MgSiAsP in Cc, neutral vacant Si site (Va_Si), Si-rich; r2SCAN (remark: ends as As on Si's site beside a vacancy of As); change in net magnetic moment 0.0 μB
MgHg₂CdTe₄ in I4̄2m, neutral vacant Mg site (Va_Mg), Mg-rich; r2SCAN+rVV10; change in net magnetic moment 0.0 μB